Computed values

According to rev-vdW-DF2, the conversion of adsorbed CH3C(O)2CHC(CH3)O and adsorbed oxygen into adsorbed CH3C(O)2CHC(CH2)O and adsorbed OH on Ru(10-11) (remark: the barrier may be too low, as DFT didn't follow the whole path) has a C-H distance in the transition state (breaking bond) of 1.55 Å, a H-O distance in the transition state (forming bond) of 1.11 Å, a magnitude of the transition state's imaginary frequency (rigid slab) of 424 cm-1, a net Bader charge on the adsorbate in the transition state of -2.17 e and a zero-point correction to the forward barrier of -0.11 eV.